First-principles data

formula & system & functional & remark & result \\
\hline
cation-deficient wurtzite Zn$_{0.67}$Mg$_{0.33}$O with 6.25% of cation sites vacant to compensate Ga on 12.5% of cation sites & zero pressure, one Zn$_{23}$Mg$_{16}$Ga$_6$O$_{48}$ SQS, single-domain state & r²SCAN+rVV10 & not checked against measurements & piezoelectric constant e33 1.82 C/m²; piezoelectric constant e31 -0.67 C/m²; piezoelectric constant e15 -0.42 C/m²; piezoelectric constant e31,f of a clamped film -1.96 C/m² \\
Si(001)-(2×1)-H surface with SB steps (rebonded) & reaction SiCl2(g) + H* → SiHCl2* (insertion in a surface bond) at a surface Si atom that is rebonded to a step, cell cross-section 4.73 nm² parallel to the surface & rev-vdW-DF2//r²SCAN+rVV10 & not checked against measurements & adsorption energy before reaction (negative if bound) -0.65 eV; reaction energy (from the separated reactants to the product) -1.79 eV \\
monoclinic (P21/c) Hf0.5Zr0.5O2 with La on 6.25% of the cation sites and compensating vacancies on 1.56% of the O sites & clamped to the polar phase's (111) plane at +1% biaxial strain, in its own lowest orientation, one quasi-random Hf15Zr15La2O63 cell & DFT (PBEsol) & not checked against measurements & energy relative to the polar Pca21 film 25.3 meV per formula unit \\
SiO2 on the polar faces of 4H-SiC (model 3) & C atom (bonded to 3 Si at 1.78 to 1.79 Å; 0.0 Å from the defect's centre; 0.8 Å into the 4H-SiC from the interface at the C face (000-1) of 4H-SiC) at a C dangling bond (backed by three Si) (charge -1; 0.8 Å into the 4H-SiC from the interface at the C face (000-1) of 4H-SiC) in a stack & PBEsol ΔSCF on HSE06 geometries & atoms' shifts narrowly missed their lab check; one small model of the interface & core-level C 1s binding-energy shift (relative to the same atom without the defect) -2.30 eV; initial-state part of the C 1s shift (relative to the same atom without the defect) -1.84 eV; final-state (screening) part of the C 1s shift (relative to the same atom without the defect) -0.46 eV \\
melt-quenched amorphous InGaZnO$_4$ (quench rate 3 K/ps) & In atom (bonded to 5 O; 3.84 Å from the defect) at interstitial H (charge -1; as H on metal; nearest metals Zn at 1.7 Å, In at 1.8 Å, In at 2.8 Å, Ga at 3.3 Å and Zn at 3.5 Å) & r2SCAN meta-GGA & such values missed their lab check, which had only other elements; a learned potential made the glass; usually not the lowest form at this charge & quadrupole coupling C_Q of ¹¹⁵In -274 MHz; field-gradient asymmetry η 0.67 \\
cation-deficient wurtzite Zn$_{0.67}$Mg$_{0.33}$O with 4.17% of cation sites vacant to compensate Al on 8.33% of cation sites & no applied stress, one SQS realization with cell contents Zn$_{26}$Mg$_{16}$Al$_4$O$_{48}$ & r2SCAN meta-GGA & not checked against measurements & lattice constant a 3.236 Å; lattice constant c 5.103 Å \\
N on O's site in amorphous In-Ga-Zn oxide (In:Ga:Zn = 5:1:3) & at an O site originally bonded to In at 2.07 Å, Zn at 2.15 Å, In at 2.23 Å, In at 2.34 Å & DD-PBE0 & a learned potential made the glass; not checked against measurements, and a related check on crystals missed; a single hole may be bound too weakly; one site in one model; may include the glass's own relaxation & effective correlation energy U 0.60 eV \\
clean (110) surface of tungsten & reaction MoCp2H2 → MoH(C5H5)2* + H* (MoCp2H2 = bis(cyclopentadienyl)dihydridomolybdenum), in-plane cell area 1.13 nm², pressure of the gas 10 Pa & transition-state theory on r²SCAN+rVV10 & this method missed its lab check on sticking probabilities; the adsorbed molecule has a nearly broken bond & Arrhenius activation energy of the reaction from the adsorbed state (250 °C) 0.38 eV; log10 of the prefactor of the reaction from the adsorbed state in s⁻¹ (250 °C) 13.7; log10 of the rate constant of the reaction from the adsorbed state in s⁻¹ (250 °C) 10.0 \\